| Formula | Symmetry | System | Theory | Remark | Result |
|---|---|---|---|---|---|
| ferroelectric orthorhombic hafnium dioxide | - | Ti–Mg complex (Ti_Hf–Mg_Hf), charge -1, spin 1/2, about C1 symmetry, nucleus: O with 3 Hf at 2.05 to 2.15 Å, 2.76 Å from the atom with the most spin | DD-PBE0 on HSE06 geometries | this charge is never the stable one; the electron may be partly the host's own | ¹⁷O isotropic hyperfine coupling constant -4.91 MHz; ¹⁷O anisotropic hfi parameter (A∥ − a)/2 -4.36 MHz; electric quadrupole interaction constant eQV_zz/h of O-17 2.30 MHz; spin density integrated over the atom's Voronoi cell 0.023 electrons |
| cubic Y2O3 | Ia-3 | Ge on Y's site next to interstitial H, charge -1, spin 1/2, on the Y site with 6 O at a mean 2.28 Å, about C1 symmetry, nucleus: O with 1 Ge at 1.92 Å and 3 Y at 2.23 to 2.39 Å, 1.92 Å from the atom with the most spin | PBEsol on HSE06 geometries | this charge is never the stable one | ¹⁷O isotropic hyperfine coupling constant 0.10 MHz; ¹⁷O anisotropic hfi parameter (A∥ − a)/2 -7.66 MHz; electric quadrupole interaction constant eQV_zz/h of O-17 -2.11 MHz; spin density integrated over the atom's Voronoi cell 0.055 electrons |
| low quartz (silicon dioxide) | - | F–S complex (Fᵢ–S_O), charge 0, spin 1/2, about C1 symmetry, nucleus: O with 2 Si at 1.61 to 1.62 Å, 3.19 Å from the atom with the most spin | HSE | - | ¹⁷O isotropic hyperfine coupling constant -5.96 MHz; ¹⁷O anisotropic hfi parameter (A∥ − a)/2 -1.54 MHz; electric quadrupole interaction constant eQV_zz/h of O-17 -5.45 MHz; quadrupole asymmetry parameter 0.21; spin density integrated over the atom's Voronoi cell 0.013 electrons; net s-electron spin within the atom's projector augmented-wave sphere 0.001 electrons |
| zircon-type hafnium orthosilicate | - | vacancy–Si complex (V_O–Si_Hf), charge +1, spin 1/2, about Cs symmetry, nucleus: O with 1 Si at 1.63 Å and 2 Hf at 2.20 to 2.23 Å, 1.63 Å from the atom with the most spin | HSE | this charge is never the stable one | ¹⁷O isotropic hyperfine coupling constant -67.4 MHz; ¹⁷O anisotropic hfi parameter (A∥ − a)/2 -14.6 MHz; electric quadrupole interaction constant eQV_zz/h of O-17 3.58 MHz; quadrupole asymmetry parameter 0.83; spin density integrated over the atom's Voronoi cell 0.092 electrons; net s-electron spin within the atom's projector augmented-wave sphere 0.008 electrons |
| theta-aluminium oxide | - | vacancy–N complex (V_O–N_O), charge 0, spin 1/2, on the O site with 3 Al at a mean 1.83 Å and the O site with 4 Al at a mean 1.93 Å, about Cs symmetry, nucleus: O with 3 Al at 1.75 to 1.87 Å, 3.41 Å from the atom with the most spin, mean of 2 alike | PBEsol on HSE06 geometries | this charge is never the stable one | ¹⁷O isotropic hyperfine coupling constant -8.26 MHz; ¹⁷O anisotropic hfi parameter (A∥ − a)/2 -1.94 MHz; electric quadrupole interaction constant eQV_zz/h of O-17 3.75 MHz; spin density integrated over the atom's Voronoi cell 0.019 electrons |
| β-gallia | C2/m, no. 12 | Ti–Li complex (Ti_Ga–Li_Ga), charge +1, spin 1, on the Ga site with 4 O at a mean 1.84 Å and the Ga site with 6 O at a mean 2.00 Å, about C1 symmetry, nucleus: O with 3 Ga at 1.85 to 2.01 Å, 2.48 Å from the atom with the most spin | DD-PBE0 on HSE06 geometries | - | ¹⁷O isotropic hyperfine coupling constant -18.1 MHz; ¹⁷O anisotropic hfi parameter (A∥ − a)/2 -11.8 MHz; electric quadrupole interaction constant eQV_zz/h of O-17 3.37 MHz; spin density integrated over the atom's Voronoi cell 0.132 electrons |
| A-lanthanum(III) oxide | - | Ge replacing La, charge -2, spin 1/2, about C1 symmetry, nucleus: O with 1 Ge at 1.98 Å and 5 La at 2.61 to 2.97 Å, 1.98 Å from the atom with the most spin | DD-PBE0 on HSE06 geometries | this charge is never the stable one | ¹⁷O isotropic hyperfine coupling constant -5.03 MHz; ¹⁷O anisotropic hfi parameter (A∥ − a)/2 -7.17 MHz; electric quadrupole interaction constant eQV_zz/h of O-17 -3.26 MHz; spin density integrated over the atom's Voronoi cell 0.058 electrons |
| monoclinic ZrO2 | P21/c | Ga on Zr's site next to Ga on Zr's site, charge -1, spin 1/2, about C1 symmetry, nucleus: O with 4 Zr at 2.15 to 2.29 Å, 2.85 Å from the atom with the most spin | PBEsol on HSE06 geometries | this charge is never the stable one | ¹⁷O isotropic hyperfine coupling constant -1.83 MHz; ¹⁷O anisotropic hfi parameter (A∥ − a)/2 -3.24 MHz; electric quadrupole interaction constant eQV_zz/h of O-17 0.63 MHz; spin density integrated over the atom's Voronoi cell 0.018 electrons |
| HfZrO₄ (hafnium zirconate) | Pc, no. 7 | Sr–Mg complex (Sr_Hf–Mg_Hf), polar orthorhombic phase, Hf and Zr in alternate (001) planes, charge -1, spin 1/2, about C1 symmetry, nucleus: O with 1 Hf at 2.09 Å, 2 Zr at 2.10 to 2.20 Å and 1 Mg at 2.31 Å, 2.85 Å from the atom with the most spin | DD-PBE0 on HSE06 geometries | this charge is never the stable one | ¹⁷O isotropic hyperfine coupling constant -5.75 MHz; ¹⁷O anisotropic hfi parameter (A∥ − a)/2 -2.83 MHz; electric quadrupole interaction constant eQV_zz/h of O-17 -1.08 MHz; spin density integrated over the atom's Voronoi cell 0.015 electrons |
| InGaZnO4 | P2/m | Li on Zn's site next to Zn on Ga's site, Ga and Zn ordered in rows, charge +1, spin 3/2, about C1 symmetry, nucleus: O with 1 Ga at 1.92 Å, 1 Li at 2.00 Å and 1 Zn at 2.05 Å, 3.34 Å from the atom with the most spin | HSE | - | ¹⁷O isotropic hyperfine coupling constant -16.8 MHz; ¹⁷O anisotropic hfi parameter (A∥ − a)/2 -41.7 MHz; electric quadrupole interaction constant eQV_zz/h of O-17 -13.3 MHz; quadrupole asymmetry parameter 0.33; spin density integrated over the atom's Voronoi cell 0.825 electrons; net s-electron spin within the atom's projector augmented-wave sphere 0.012 electrons |
| Si₂N₂O (disilicon dinitride oxide) | Cmc2₁, no. 36 | P–C complex (P_Si–C_N), charge -1, spin 1/2, about C1 symmetry, nucleus: O with 2 Si at 1.60 to 1.62 Å, 3.87 Å from the atom with the most spin | HSE | this charge is never the stable one | ¹⁷O isotropic hyperfine coupling constant -6.69 MHz; ¹⁷O anisotropic hfi parameter (A∥ − a)/2 -0.58 MHz; electric quadrupole interaction constant eQV_zz/h of O-17 -5.22 MHz; quadrupole asymmetry parameter 0.14; spin density integrated over the atom's Voronoi cell 0.006 electrons; net s-electron spin within the atom's projector augmented-wave sphere 0.001 electrons |
| rutile (titania) | - | Pt replacing Ti, charge +2, spin 1, about C1 symmetry, nucleus: O with 3 Ti at 1.91 to 2.00 Å, 2.77 Å from the atom with the most spin, mean of 2 alike | r2SCAN on HSE06 geometries | in a test radical the isotropic part was over 25% off the all-electron value | ¹⁷O isotropic hyperfine coupling constant -1.51 MHz; ¹⁷O anisotropic hfi parameter (A∥ − a)/2 -1.67 MHz |